Calculated properties

| Formula | Space group | Method | Fermi-level density of states [per eV per atom] | γ_band [mJ/(mol K²)] |
|---|---|---|---|---|
| La2Rh | P-3m1 | r2SCAN+rVV10 | 0.83 | 5.85 |
| Ca3Ge | Cmcm | r2SCAN meta-GGA | 0.21 | 1.96 |
| La2AgO | Cmcm | r2SCAN meta-GGA | 0.67 | 6.32 |
| Ba2Sr4Ca3 | C2/m | r2SCAN meta-GGA | 0.41 | 8.64 |
| MgNbFeIr | F-43m | r2SCAN meta-GGA | 0.52 | 4.92 |
| ZrTi2Cu | Immm | r2SCAN meta-GGA | 0.92 | 8.68 |
| Ba3Zn2Ga | C2/c | r2SCAN meta-GGA | 0.48 | 6.78 |
| Ba4AgIn2 | I4/mmm | r2SCAN meta-GGA | 0.79 | 13.09 |
| Y2FeAl3 | R-3m | r2SCAN meta-GGA | 0.67 | 9.48 |
| Ca4AgGa | C2/c | r2SCAN meta-GGA | 0.62 | 8.70 |
| La3Al2Ge3 | Cmcm | r2SCAN meta-GGA | 0.40 | 7.52 |
| KCeB12 | Fm-3m | r2SCAN meta-GGA | 0.10 | 3.2 |
| Ba2MgPd | R3m | r2SCAN+rVV10 | 0.46 | 4.28 |
| Sr13Ca2 | P-1 | r2SCAN meta-GGA | 0.40 | 14.2 |
| Ba2RhIrSi2 | P-4m2 | r2SCAN+rVV10 | 0.44 | 6.24 |
| BaCaZn | Cmcm | r2SCAN+rVV10 | 0.70 | 4.95 |
| Y3CTe | Cmcm | r2SCAN meta-GGA | 0.46 | 5.40 |
| Ba3S2 | R-3m | r2SCAN+rVV10 | 0.59 | 7.00 |
| Sr4MgZn2 | R-3m | r2SCAN meta-GGA | 0.66 | 10.85 |
| Sr3GaAl | Pmmn | r2SCAN meta-GGA | 0.47 | 5.50 |
| BaAl | R-3m | r2SCAN+rVV10 | 0.42 | 2.00 |
| BaCa2Cu | P4/mmm | r2SCAN meta-GGA | 0.52 | 4.92 |
| Y2ScZnC | P4/mmm | r2SCAN meta-GGA | 0.61 | 7.20 |
| Sr3Zn | P4/mmm | r2SCAN meta-GGA | 0.58 | 5.48 |
| Y5Te2 | C2/c | r2SCAN+rVV10 | 0.72 | 11.97 |
| La5PdCu2 | I4/mcm | r2SCAN meta-GGA | 0.95 | 17.92 |
| Y3InGa3 | C2/m | r2SCAN meta-GGA | 0.48 | 7.84 |
| Ca6MgAg | I4/mmm | r2SCAN meta-GGA | 0.75 | 14.24 |
| VPd5Cu2 | I4/mmm | r2SCAN meta-GGA | 0.60 | 11.36 |
| La6AsP4 | Cmcm | r2SCAN+rVV10 | 0.40 | 10.4 |
| Ba8N2S | C2/m | r2SCAN+rVV10 | 0.18 | 4.7 |
| Ba2SrZn2 | Cmmm | r2SCAN meta-GGA | 0.73 | 8.55 |